Simulation summary

Compound; Symmetry; Case; Method; Remark; Result; experiment
Sn3Ni2RhLa3 (10-10) surface; P-62m, No. 189; 19.2 Å film; GGA-PBEsol; -; average DOS within approximately ±0.2 eV of the Fermi level 0.506 states/eV per atom; -
Zr3MgN4 (100) surface; I4/mmm, No. 139; 11.3 Å film; r2SCAN+D3(BJ); -; electron work function 2.1 eV; -
FePdAl2; P4/mmm; (110) surface, 8.3 Å film; BEEF-vdW; doubtful: it includes the strain energy of another functional's geometry; surface energy per unit area 1.9 J m⁻²; -
cadmium(II) iodide; -; neutral point defect Vac_{I} in a sheet, 36-atom cell; r²SCAN; -; electron work function 3.7 eV; -
Pt5SSe5Te4; P3m1, No. 156; point defect P_{Se} (site 2 of 5), 1 in 15; HSE06+D3(BJ); -; energy of substitution 0.2 eV; -
CuFe4NiO8; C2/m; Mn substituting for Fe (4-fold site), 12.5% Mn; r²SCAN; doubtful; "theoretical largest Eg near the Fermi energy 0.212 eV; theoretical E_LUMO − E_HOMO 0.212 eV"; -
Cu5AuPt6; Immm, No. 71; -; r2SCAN+SOC; doubtful: it includes the strain energy of another functional's geometry; E_f -0.1 eV atom⁻¹; -
Ti; P6/mmm; (10-11) surface, 20.5 Å film; r2SCAN+rVV10; -; average DOS within approximately ±0.2 eV of the Fermi level 1.053 states/eV per atom; -
niobium subcarbide; P-3m1, No. 164; -; rVV10; -; average DOS within approximately ±0.4 eV of the Fermi level 0.522 states/eV per atom; -
HT-PtTiGe (001) surface; Pnma, No. 62; 15.0 Å film; HSE; -; theoretical Eg 0.0 eV; -
Sn4Rh6La; P-6m2, No. 187; point defect In_{Sn} (9-fold site), 1 in 12; HSE; -; energy of substitution 1.0 eV; -
In3Ir; Cmcm, No. 63; -; r²SCAN; -; "unit-cell parameter a 3.986 angstrom; b-axis lattice constant 9.626 angstrom; lattice constant c 8.716 angstrom"; -
Ga3AlMg2S4Se4; P1, No. 1; -; GGA-PBEsol; -; "direction-averaged optical dielectric constant 5.905; directionally averaged long-wavelength refractive index 2.430"; -
CuBaSi; P-6m2, No. 187; point defect Pd_{Cu}, 1 in 12; optB88-vdW; -; average DOS within approximately ±0.4 eV of the Fermi level 0.741 states/eV per atom; -
La2Ir3AgSb4; C222; -; HSE; -; average DOS within approximately ±0.4 eV of the Fermi level 0.352 states/eV per atom; -
Zn2ScGe; P4/mmm, No. 123; neutral point defect Sc_{Ge}, 32-atom cell; WC; -; average DOS within approximately ±0.4 eV of the Fermi level 0.444 states/eV per atom; -
SnLa6P2Se3; P-1, No. 2; point defect S_{Se} (site 1 of 2), 1 in 9; MACE-MPA-0 (machine-learned potential); -; energy of substitution -0.2 eV; -
D024 TiPt3; P63/mmc; Pd substituting for Pt (site 1 of 2), 1 in 24; GGA-PBEsol; -; energy of substitution 0.1 eV; -
Rh4VMg3; P4/mmm, No. 123; -; HSE; -; theoretical Eg 0.0 eV; -
AlIn5P6; Pmm2, No. 25; point defect Ge_{In} (site 2 of 3), 1 in 10; LAK; -; "theoretical largest Eg near the Fermi energy 1.275 eV; theoretical E_LUMO − E_HOMO 0.000 eV"; -
AlPdCaSi2; I-4m2, No. 119; point defect As_{Si}, 1 in 18; TM; -; average DOS within approximately ±0.4 eV of the Fermi level 0.225 states/eV per atom; -
Zr2Hf2CN3; R-3m, No. 166; -; r²SCAN; -; average DOS within approximately ±0.4 eV of the Fermi level 0.279 states/eV per atom; -
alpha-PtO2; P-3m1; -; r2SCAN+rVV10; -; volume per atom 11 Å^3/atom; -
K2TaNbO6; Fm-3m; -; DFT-LDA; -; E_f -3.1 eV atom⁻¹; -
neptunium phosphide; Fm-3m, No. 225; -; HSE; -; largest single-site spin moment (m_max) 3.231 μB; ordered moment = 1.8 μB (NaCl type, for Np, smaller of two moments in 3+3- structure)
IrThSi3 (100) surface; I4mm, No. 107; 6.4 Å film; HSEsol; doubtful: it includes the strain energy of another functional's geometry; surface energy per unit area 1.6 J m⁻²; -
Ga2Ag2SeTe3; C2, No. 5; point defect Sb_{Te} (site 2 of 2), 1 in 12; DFT-LDA; -; theoretical E_LUMO − E_HOMO 0.000 eV; -
Pd3AuP8; R-3; neutral B interstitial, 24-atom cell, from the pure elements; r2SCAN+D3(BJ)+SOC; doubtful: it includes the strain energy of another functional's geometry; E_f 2.3 eV; -
SnBa2SiGe2; Pc, No. 7; -; r²SCAN; -; "average DOS within approximately ±0.4 eV of the Fermi level 0.140 states/eV per atom; mixing enthalpy with respect to P2/c BaSiGe and P2/c BaSnGe 11.56 meV atom⁻¹"; -
Zn5MgS5Se; Cm, No. 8; -; DFT-LDA; -; "theoretical largest Eg near the Fermi energy 1.899 eV; theoretical E_LUMO − E_HOMO 1.899 eV"; -
Ag26Ge; Fm-3m, No. 225; -; rSCAN; -; average DOS within approximately ±0.4 eV of the Fermi level 0.264 states/eV per atom; -
iron(II) pyrophosphate; P2_1/c, No. 14; -; r²SCAN; -; largest single-site spin moment (m_max) 3.514 μB; -